[LDA] wurtzite ZnO (P63mc) (remark: doubtful: it includes the strain energy of another functional's geometry): E_f = -1.69 eV atom⁻¹ [experiment: formation enthalpy -348.28 kJ/mol (zincite, 298 K)]
[HSE06+D3(BJ)] orthorhombic Sn3SiO8 (Cmmm), neutral vacant oxygen site (next to 1 Si), 24 atoms/cell: theoretical largest energy gap near the Fermi level = 2.989 eV, theoretical HOMO-LUMO energy gap ΔE_HL = 2.989 eV
[GGA-PBE] dhcp Al, (0001) surface plane, 11.8 Å thick film: theoretical energy band gap = 0.00 eV [experiment: bulk Al (phase not stated): band gap 0 eV (a metal, no gap)]
[GGA-PBEsol] fluorite-type NiSi2, (111) surface plane, 12.4 Å thick film: E_surf = 1.20 J m-2
[SevenNet-l3i5 (machine-learned potential)] Cs2HfCl6 (Fm-3m), (111) surface, 17.8 Å film: E_surf = 0.04 J m-2
[SevenNet-l3i5 (machine-learned potential)] cubic NbGe3 (Pm-3n), neutral vacant niobium site, Nb-rich environment, 32 atoms per supercell: energy of formation = 1.97 eV
[GGA-PBEsol] rhombohedral LiAlS2 (R3m), neutral vacant aluminum site, 28 atoms/cell: average outward breathing displacement of the defect's nearest neighbours = 0.014 Å, maximum host-atom displacement = 1.719 Å
[r²SCAN] PtGa, (001) film, about 8 Å thick, with Co for the outermost Pt: total magnetic moment per atom = 0.27 μB per atom